In3Ga3S2Se4 [Cm, no. 8], -3% uniaxial deformation along [100], cell otherwise fixed by r2SCAN+D3(BJ) -> effective mass of electrons 0.15 mₑ